We ran r²SCAN+rVV10 on HfCl4 adsorbed on a full inhibitor layer of 1,2-ethanedithiol (bound by ethanedithiol → C2H5S2* + ½ H2; 6.1 per nm²), less one molecule per cell, on clean (111) facet of Cu (1.48 nm² cell) (remark: the reference layer relaxed to a lower form) and found that its shortest distance from the molecule's Hf to an inhibitor's S is 2.82 Å, its height of the precursor's Hf above the undisturbed layer's top heavy atom is 1.6 Å and its net Bader charge of the adsorbed molecule is -0.15 e.
We ran rev-vdW-DF2//r²SCAN+rVV10 on the reaction [C8H17S]* + Ru(EtCp)2 → EtCp* + [C8H17S]Ru(EtCp) (Ru(EtCp)2 = bis(ethylcyclopentadienyl)ruthenium) at a full inhibitor layer of 1-octanethiol (bound by OctSH → C8H17S* + ½ H2; 5.7 per nm²) on clean (0001) facet of Ru (1.57 nm² cell) (remark: not checked against measurements; an inhibitor lifts off the surface, over an unknown barrier; from a constrained structure, not a true saddle) and found that its transition-state energy (relative to the separated reactants) is 7.98 eV and its activation barrier (from the adsorbed state) is 8.35 eV.
We ran transition-state theory on r²SCAN+rVV10 on the reaction Ru(cymene)(chd) → Ru(cymene)* + chd (Ru(cymene)(chd) = (1,3-cyclohexadiene)(p-cymene)ruthenium) on amorphous Al2O3 with 7.2 OH per nm² (1.11 nm² cell, gas at 10 Pa) (remark: this method missed its lab check on sticking probabilities; a lower path may exist; crowded by its periodic images; includes a surface proton's move; one patch of a glass that a learned potential made; the products lie above the transition state; the saddle may be that of another motion; the slab has a lower form) and found that its log10 of the prefactor of the reaction from the adsorbed state in s⁻¹ (250 °C) is 12.1 and its log10 of the rate constant of the reaction from the adsorbed state in s⁻¹ (250 °C) is -1.5.
We ran transition-state theory on r²SCAN+rVV10 on the reaction Mo(NtBu)2(NMe2)* + H2 → MoH(NtBu)2* + HNMe2 on hydroxylated monoclinic ZrO2(-111), with 4.5 bridging OH per nm², carrying the product of O-H* + Mo(NtBu)2(NMe2)2 → O-Mo(NtBu)2(NMe2)* + HNMe2 (1.33 nm² cell, gas at 10 Pa) (remark: not checked against measurements) and found that its log10 of the net rate per site in s⁻¹, ignoring competing reactions (150 °C) is -16.5, its log10 of the net rate per site in s⁻¹, ignoring competing reactions (250 °C) is -12.8, its log10 of the net rate per site in s⁻¹, ignoring competing reactions (350 °C) is -10.3 and its log10 of the net rate per site in s⁻¹, ignoring competing reactions (450 °C) is -8.6.
When the reaction O-H* + CoCp(CO)2 → O-Co(CO)2* + CpH (CoCp(CO)2 = dicarbonyl(cyclopentadienyl)cobalt) on TiN(111) + 1 ML O (next-layer N sites) + 1/3 ML H (on O) (0.93 nm² cell, gas at 10 Pa) is calculated with transition-state theory on optB88-vdW//r²SCAN+rVV10 (remark: r2SCAN+rVV10 missed its lab check on sticking probabilities; a structure isn't fully relaxed; an approximate top, which may be no true saddle; its electronic state is in doubt; the path was followed in a higher electronic state), the log10 of the net rate per site in s⁻¹, ignoring competing reactions (150 °C) is -3.7, the log10 of the net rate per site in s⁻¹, ignoring competing reactions (250 °C) is -2.0, the log10 of the net rate per site in s⁻¹, ignoring competing reactions (350 °C) is -0.9 and the log10 of the net rate per site in s⁻¹, ignoring competing reactions (450 °C) is -0.2.
When the reaction Mo(cht)(CO)2* + H2 → MoH(cht)(CO)2* + H* (with that H on an atom that held the fragment) on amorphous MoO3 with 4.1 OH per nm² (a model of molybdenum's native oxide), carrying the product of Mo(cht)(CO)3 → Mo(cht)(CO)2* + CO (1.46 nm² cell) is calculated with rev-vdW-DF2//r²SCAN+rVV10 (remark: not checked against measurements; a higher saddle may lie on the way; a lower path may exist; a spin crossing wasn't calculated; one patch of a glass that a learned potential made; the adsorbed and transition states count from slightly different forms of the surface; the precursor's own reaction is doubtful; the reference surface relaxed to a lower form; the surface rearranged as it relaxed), the activation barrier (from the adsorbed state) is 2.02 eV.
We ran HSE06-D3(BJ)//r²SCAN+rVV10 on tricarbonyl(trimethylenemethane)ruthenium adsorbed on a full inhibitor layer of (dimethylamino)trimethylsilane (bound by SiMe3(NMe2) + H* → SiC3H9* + C2H7N; 2.8 per nm²), less one molecule per cell, on wurtzite CoO(0001) with 5.7 bridging OH per nm² (a model of cobalt's native oxide) (1.40 nm² cell) (remark: not checked against measurements) and found that its molecular adsorption energy (negative if bound) is -0.85 eV.
We ran transition-state theory on rev-vdW-DF2//r²SCAN+rVV10 on the reaction MoO2(acac)2 → MoO(acac)2* + O* (MoO2(acac)2 = bis(acetylacetonato)dioxomolybdenum) at a full inhibitor layer of acetic acid (bound by AcOH → C2H3O2* + ½ H2; 7.4 per nm²) on clean (110) facet of W (1.48 nm² cell, gas at 10 Pa) (remark: not checked against measurements; from a constrained structure, not a true saddle; the inhibitors move aside, over an unknown barrier; with estimated vibrations) and found that its log10 of the rate constant of the reaction from the adsorbed state in s⁻¹ (250 °C) is -36.5.
We ran r²SCAN+rVV10 on the reaction Ru(tmm)(CO)3 → Ru(tmm)(CO)2* + CO (Ru(tmm)(CO)3 = tricarbonyl(trimethylenemethane)ruthenium) at a full inhibitor layer of (dimethylamino)dimethyl(3,3,3-trifluoropropyl)silane (bound by SiMe2(C2H4CF3)(NMe2) + H* → SiC5H10F3* + C2H7N; 2.1 per nm²), less one molecule per cell, on amorphous SiO2 with 4.1 OH per nm² (1.45 nm² cell) (remark: one patch of a glass that a learned potential made; the slab has a lower form) and found that its Bader charge of the reacting O atom at the transition state is -1.46 e, its Bader charge of the reacting Ru atom at the transition state is 0.88 e and its Bader charge of the reacting C atom at the transition state is 1.15 e.
When tetrakis(dimethylamido)hafnium adsorbed on a full inhibitor layer of (3-aminopropyl)triethoxysilane (bound by APTES → SiC9H22NO3* + H*; 1.7 per nm²), less one molecule per cell, on amorphous Si3N4 surface with 4.3 NH2 nm⁻² and 4.3 NH nm⁻² (1.16 nm² cell) is calculated with transition-state theory on ωB97M-V//r²SCAN+rVV10 (remark: not checked against measurements; one patch of a glass that a learned potential made; the slab has a lower form; with estimated vibrations), the log10 of the rate constant of molecular desorption in s⁻¹ (150 °C) is 10.2.
We ran r²SCAN+rVV10 on the reaction Ru(tmm)(CO)3 → RuC6H6O2* + CO* (Ru(tmm)(CO)3 = tricarbonyl(trimethylenemethane)ruthenium) at a full inhibitor layer of aniline (bound by aniline → C6H6N* + ½ H2; 3.9 per nm²) on Mo(110), with half a layer of O in threefold hollows (2×1) (1.82 nm² cell) (remark: not checked against measurements; a higher saddle may lie on the way; from a constrained structure, not a true saddle; the inhibitors move aside, over an unknown barrier) and found that its transition-state energy (relative to the separated reactants) is 2.59 eV, its activation barrier (from the adsorbed state) is 3.06 eV and its shift of the transition-state energy by the inhibitor (inhibited less uninhibited surface, each at its best site) is 3.05 eV.
We ran optB88-vdW//r²SCAN+rVV10 on the reaction Si-H* + HfCp(NMe2)3 → Si-NMe2* + HfH(C5H5)(NMe2)2 (HfCp(NMe2)3 = (cyclopentadienyl)tris(dimethylamido)hafnium) on H-terminated Si0.5Ge0.5(100)-(2×1) (one H per dimer atom) (1.22 nm² cell) (remark: not checked against measurements; one random arrangement of the alloy) and found that its reaction energy (from the separated reactants to the adsorbed products) is -0.43 eV, its reaction energy (from the separated reactants to the separated products) is 0.27 eV and its desorption energy of the gaseous product is 0.70 eV.